Computed values

When a Cl atom (in a molecule with no bond to the surface; bonded to Cl; accepting an H bond from N) of intact adsorbed Cl2 on β-Si3N4(0001) with 6.0 NH2 and 6.0 NH per nm² (coverage 0.67 per nm²) is calculated with r2SCAN ΔSCF on r2SCAN+rVV10 geometries (remark: not checked against measurements), the initial-state contribution to the Cl 2p3/2 core-level shift relative to Cl bonded to Cl in gas-phase Cl2 is -1.74 eV.

We ran r2SCAN ΔSCF on r2SCAN+rVV10 geometries on a Cl atom (in Cl3Ta; bonded to Ta) of reacted TaCl5 (split into Cl3Ta (on Mo) and 2 × Cl (on Mo)) on bare Mo(110) slab (surface concentration Γ = 0.89 nm⁻²) (remark: not checked against measurements; other products may be lower) and found that its initial-state part of the Cl 2p3/2 shift (relative to Cl bonded to Ta in gaseous TaCl5, a mean over 5 such atoms, after adding the adsorbate-free surface's work function) is -0.62 eV.

We ran r2SCAN ΔSCF on r2SCAN+rVV10 geometries on a Cl atom (bonded to W) of intact adsorbed WOCl4 on bare CoSi2(111), ending in a Si-Co-Si trilayer (coverage 0.91 per nm²) (remark: not checked against measurements; partly dissociated, with a bond stretched by over 18%; at best metastable, as a reacted form is lower) and found that its Cl 2p3/2 BE shift, initial-state part (adsorbate-free surface WF added, reference: Cl bonded to W in gas-phase WOCl4) is -0.48 eV.

When a Cl atom (in Cl3HW; bonded to W; Cl-W 2.27 Å) of the adsorbed product of the step O-WCl4* + AlHMe2 → O-WHCl3* + AlMe2Cl (earlier: WCl5 binds at O-H and loses Cl as HCl) on α-cristobalite SiO2(101) with 4.9 single silanols per nm² (coverage 0.61 per nm²) is calculated with r2SCAN ΔSCF on r2SCAN+rVV10 geometries (remark: not checked against measurements; the product may have lower forms), the ΔBE_initial(Cl 2p3/2) vs. Cl bonded to H in HCl(g) is -0.15 eV.

When a Cl atom (bonded to W) of intact adsorbed WCl5 on bare C54-TiSi2(001) (coverage 0.64 per nm²) is calculated with r2SCAN ΔSCF on r2SCAN+rVV10 geometries (remark: not checked against measurements; the thin slab distorts; the surface is metastable, as it has a lower form; at best metastable, as a reacted form is lower), the Cl 2p3/2 BE shift, initial-state part (adsorbate-free surface WF added, reference: Cl bonded to H in gas-phase HCl) is -2.71 eV.